ordered GeS0.25Se0.75, In_{Ge} defect (site 1 of 3) in a sheet, 1 out of 16; sX-LDA (remark: doubtful: the k-mesh, or the interpolation on it, may be too coarse); calculated maximum gap around the Fermi energy 0.345 eV; net spin magnetisation per cell 1 μ_B; largest atomic spin magnetic moment 0.274 μ_B
KIBr6 (No. 12), Cs_{K} defect, 1 out of 4; hybrid DFT (HSE06); calculated maximum gap around the Fermi energy 2.350 eV; calculated electronic gap between occupied and empty levels 2.350 eV
LiSr3TaO6 (No. 167), Mg_{Li} defect, 1 out of 4; DFT (PBEsol) (remark: doubtful: the moment doesn't fit the electron count, so bands are partly filled on this k-mesh); calculated maximum gap around the Fermi energy 3.792 eV; calculated electronic gap between occupied and empty levels 0.000 eV
Cd6HgTe7 (No. 160), neutral Vac_{Cd} defect (site 5 of 6), 42 atoms per supercell; hybrid DFT (HSE06); calculated maximum gap around the Fermi energy 0.788 eV; calculated electronic gap between occupied and empty levels 0.000 eV